Computed values

1. amorphous oxide of Ga and Zn in the atomic ratio 1:1, O atom (bonded to 2 Ga and 1 Zn at 1.84 to 1.98 Å), defect-free, quenched sample 8: LAK on r2SCAN geometries (remark: such values missed their lab check; a learned potential made the glass) nuclear quadrupole coupling constant C_Q of ¹⁷O 5.41 MHz
2. zinc-blende GaP, S-for-P substitution next to H in an interstitial position ($\mathrm{S_{P}}$–$\mathrm{H_{i}}$), in its lowest form at each charge: r²SCAN (remark: the pair may not be bound; not checked against measurements) lowest of the three principal elastic dipole components, charge +2, Fermi level pinned to the VBM (positive = lattice dilation) 6.4 eV, middle principal elastic dipole moment at charge +2, Fermi level at VBM (sign convention: positive expands the crystal) 6.9 eV, P$_1$ in the +2 charge state for E$_F$ = E$_v$ (elastic dipole principal values ordered P$_1$ ≥ P$_2$ ≥ P$_3$, positive for dilatation of the crystal) 11.4 eV
3. clean Ir(111) surface, Hf atom (bonded to 4 N, and to 2 Ir of the surface) of intact adsorbed Hf(NEtMe)4, coverage 0.63 per nm²: RPBE ΔSCF on r2SCAN+rVV10 geometries (remark: its lab check passed, but had no case like this; its calibration, in a metal, may not carry over; less sure for a transition metal in a compound) Hf 4f7/2 binding energy (referenced to the Fermi level, calibrated to one measured line) 15.11 eV
4. α-AlF3(01-12) with one added AlF3 unit, ligand transfer F* + AlCl(CH3)2 → CH3* + AlFCl(CH3), which hands CH3 to the added Al atom (originally bonded to 5 F), 1.92 nm² cell: RPBE//r2SCAN+rVV10 (remark: not checked against measurements) energy of the lowest-energy bound state located relative to the separated reactants -1.83 eV, reaction energy from the most strongly bound state found to the separated products 1.64 eV
5. the aqueous cleavage of the Sc-O bond of Sc(OH)2(H2O)-OSi(OH)3 (a cluster model of a silicate of Sc) by HF2⁻, 3 further explicit waters, etchant at 1 mol/L, a path on which the metal first binds the new group: LC-ωPBE-D3(BJ)/SMD//B3LYP-D4 (remark: this method missed its lab check; the metal has fewer neighbors than in many solids, so may react far more easily than its film; the metal may hold too few waters; ωB97M-V's barriers on metals are below measured ones; forms with a further bridge, which can be much lower, were left out) Gibbs energy of activation at 25 °C taken as the largest increase from the reactants or any preceding minimum 44.2 kJ/mol, log10(k$_{Eyring}$/s⁻¹) per bond at 25 °C with 1 mol/L etchant 5.1
6. Ag(111) clean surface, reaction CoCp(CO)2 → Co(C5H5)(CO)* + CO* (dissociative adsorption), 1.15 nm² cell: r2SCAN+rVV10 Bader atomic charge Q(Co) of the reacting atom in the transition-state structure 0.62 e, Bader atomic charge Q(C) of the reacting atom in the transition-state structure 1.03 e
7. gas-phase ion-pair formation e⁻ + PMe2(SiMe3) → PMe(SiMe3)⁺ (rearranged) + CH3⁻ + e⁻: ωB97M-V//ωB97X-D3(BJ) (remark: not checked against measurements) thermochemical threshold E$_{th}$(0 K) 9.91 eV
8. (0001) face of β-Si$_3$N$_4$ bearing 6.0 NH$_2$ and 6.0 NH per 100 Å², reaction Ta-N-H* + AlMe3 → Ta-N-AlMe2* + CH4 (next cycle's ligand exchange; following N-H* + TaCl5 → N-TaCl4* + HCl and then N-TaCl4* + NH3 → N-TaCl3(NH2)* + HCl and then N-TaCl3(NH2)* + NH3 → N-TaCl2(NH2)2* + HCl and then N-TaCl2(NH2)2* + NH3 → N-TaCl(NH2)3* + HCl and then N-TaCl(NH2)3* + NH3 → N-Ta(NH2)4* + HCl; the grafted Ta is bonded to one NH of the surface), 1.50 nm² cell: transition-state theory on HSE06-D3(BJ)//r2SCAN+rVV10 (remark: r2SCAN+rVV10 missed its lab check on barriers; this method's largest rise lies between other states) log₁₀ of the barrier-crossing rate constant (s⁻¹) from an intermediate at 100 °C -1.4, log₁₀ of the barrier-crossing rate constant (s⁻¹) from an intermediate at 200 °C 1.7, log₁₀ of the barrier-crossing rate constant (s⁻¹) from an intermediate at 300 °C 3.7, log₁₀ of the barrier-crossing rate constant (s⁻¹) from an intermediate at 400 °C 5.1
9. cubic MgO (Fm$\bar{3}$m, #225), S in an interstitial position ($\mathrm{S_{i}}$), in the lowest form on its migration path: GGA-PBEsol (remark: a rival form or path lies close; not checked against measurements) V$_{rel}$ (q = 0) 30.0 Å^3
10. free-standing (101) slab of tetragonal (P42/nmc) ZrO$_2$ with 6 cation layers, indexed on a 3.6 × 3.6 × 5.2 Å cell, bare, doped with 2 Nd for Zr and 1 O vacancy per 45 Å² cell, dopants in the outermost cation layer: r2SCAN+rVV10 (remark: not checked against measurements) Nd incorporation energy from hexagonal Nd$_2$O$_3$ with monoclinic ZrO$_2$ formed -0.867 eV per Nd, ΔE$_{vac}$(doped) − ΔE$_{vac}$(undoped) with ΔE$_{vac}$ taken as dopant-side face minus far face -0.25 eV
11. Si (Fd-3m), Re on Si's site at the 30° Shockley partial, Burgers vector 1/6⟨112⟩, line along ⟨110⟩, glide plane (111), core structure: glide set, with its core atoms paired along the line, one defect per 15.4 Å of line: dielectric-dependent r2SCAN hybrid on r2SCAN geometries (remark: the same calculation in r2SCAN missed its lab check) segregation energy to the dislocation for charge state -1, sign chosen so that positive means attraction 0.35 eV
12. diamond-cubic Ge (Fd$\bar{3}$m, #227), Bi on a lattice site next to C on a lattice site ($\mathrm{Bi_{Ge}}$–$\mathrm{C_{Ge}}$), at the measured lattice, charge +1, atom: Ge with 1 C at 2.08 Å and 3 Ge at 2.48 to 2.50 Å, 2.1 Å from the defect: r²SCAN QTAIM atomic charge of Ge in the ground state 0.34 e, Ge Bader charge variation ΔQ with respect to the perfect lattice 0.34 e